Simulation summary

r²SCAN predicts that a (01-12) slab of strontium zirconate (SrZrO3) (space group R-3) has a surface energy per unit area of 1.00 J/m2. r²SCAN predicts that Sc2Sr3O6(311) surface (space group Cmcm) has a surface energy per unit area of 1.13 J/m2. r²SCAN+rVV10 gives Sn2InSb(11-20) surface (space group R3m) a surface energy per unit area of 0.68 J/m2. r²SCAN+U predicts that FeMnF5(10-4) surface (space group P21/c) has a surface energy per unit area of 0.48 J/m2.